Computed values

α-cristobalite SiO2(101) with 4.9 single silanols per nm², etch step (*O)3Si(SH) + HF(g) + H2O(g) → (*O)2SiF(SH) + *OH + H2O(g) (HF breaking the Si-O back bond, with H2O as the proton's relay), 1.63 nm² cell by HSE06-D3(BJ)//r2SCAN+rVV10 with a ωB97M-V cluster correction (remark: r2SCAN+rVV10 missed its lab check on barriers; a better way to the gas may need less) → largest forward energy span between any two states of the reaction profile, including desorption 1.75 eV
subsurface B migration toward the Si-terminated (111) surface of TiSi₂ (C54), axes a < b < c, 1.5 B atoms/nm², from its most stable site up to 2.15 Å deep to that on the surface by rev-vdW-DF2 (remark: not checked against measurements; the clean surface is partly reconstructed) → overall activation energy (no ZPE) 0.73 eV, ΔE_ZPE (transition state minus initial state) -0.02 eV, attempt frequency at 300 °C 7.3e+12 s⁻¹
inward migration of O at the Al₃Ti(110) surface with Al termination, the most weakly bound atom of an adsorbed layer of 10.0 O atoms/nm² (7 per cell), with the others left on the surface, from its most stable site on the surface to that up to 2.15 Å deep by rev-vdW-DF2 (remark: not checked against measurements; the layer reconstructs the surface, and other reconstructions may be lower; metastable, as a structure with one of the layer's atoms under the surface lies lower) → overall activation energy (no ZPE) 0.72 eV
outward diffusion of H at the stepped Ir(211) surface, 1.4 H atoms/nm², from its most stable site 2.15 to 4.3 Å deep to that up to 2.15 Å deep by r2SCAN+rVV10 on rescaled rev-vdW-DF2 geometries → overall activation energy (no ZPE) 0.36 eV
Co(0001) with 4.8 I per nm² on its terrace, etch step *CoI + *I → CoI2(g) (the Co is an adatom, and takes I from the terrace), 0.84 nm² cell by RPBE//r2SCAN+rVV10 (remark: not checked against measurements; another form of the site takes a further ligand with no barrier; other bonds change too; the open-shell product is less sure) → effective activation energy Ea,eff (largest uphill climb from any state to a later one, desorption included) 1.55 eV
CuCl(110) surface, ligand transfer Cl* + CF3COOH → CF3COO* + HCl, which hands CF3COO to a top Cu atom (originally bonded to 3 Cl), 1.60 nm² cell by HSE06-D3(BJ)//r2SCAN+rVV10 (remark: r2SCAN+rVV10 missed its lab check on barriers; a higher saddle may lie on the way; no saddle was found; the ligand ends on another atom; the whole slab distorted, so it may not be the real surface) → effective activation energy Ea,eff (largest uphill climb from any state to a later one, desorption included) 1.50 eV
(110) RuAl with 4.0 Cl nm⁻² on its terrace, etch step *AlCl + *Cl → AlCl2(g) (the Al is an adatom, and takes Cl from the terrace), 1.00 nm² cell by r2SCAN+rVV10 (remark: not checked against measurements; r2SCAN+rVV10's magnetism here may be an artefact; the open-shell product is less sure) → effective activation energy Ea,eff (largest uphill climb from any state to a later one, desorption included) 3.98 eV
N diffusion in Mo toward the stepped (321) surface, 1.8 N atoms/nm², from its most stable site up to 2.15 Å deep to that on the surface by r2SCAN+rVV10 on rescaled rev-vdW-DF2 geometries → overall activation energy (no ZPE) 0.93 eV
O ingress at the Si-terminated (112) face of WSi₂ (tetragonal), 1.2 O atoms/nm², from its most stable site on the surface to that up to 2.15 Å deep by r2SCAN+rVV10 on rescaled rev-vdW-DF2 geometries (remark: not checked against measurements) → overall activation energy (no ZPE) 3.16 eV
fluorinated α-Al2O3(0001), with 15.3 F per nm², ligand transfer F* + BCl3 → Cl* + BFCl2, which hands Cl to a top Al atom (originally bonded to 3 O and 3 F; already with 1 Cl in place of as many F), 1.37 nm² cell by r2SCAN+rVV10 (remark: this method missed its lab check on barriers; a surface atom is also pulled from its site; the product has a lower form) → effective activation energy Ea,eff (largest uphill climb from any state to a later one, desorption included) 2.43 eV
Si(111) with a single hydrogen atom chemisorbed on each first-layer silicon atom, etch step (*Si)GeH3 + H(g) → *Si• + GeH4(g) (H• breaking the last Ge-Si back bond, from the Ge side), 1.15 nm² cell by HSE06-D3(BJ)//r2SCAN+rVV10 (remark: this method missed its lab check on barriers; no saddle was found; semilocal DFT tends to lower or remove radicals' barriers) → largest forward energy span between any two states of the reaction profile, including desorption 0.29 eV
outward diffusion of N at the Al-terminated θ-CuAl2(001) surface, the most weakly bound atom of an adsorbed layer of 9.6 N atoms/nm² (7 per cell), with the others left on the surface, from its most stable site up to 2.15 Å deep to that on the surface by rev-vdW-DF2 (remark: not checked against measurements; the layer reconstructs the surface, and other reconstructions may be lower; a whole plane shifted sideways, so it may depend on the slab's size; metastable, as a structure with another adatom moved lies lower; a lower route may have been missed) → overall activation energy (no ZPE) 1.02 eV, ΔE_ZPE (transition state minus initial state) -0.04 eV, attempt frequency at 300 °C 1e+13 s⁻¹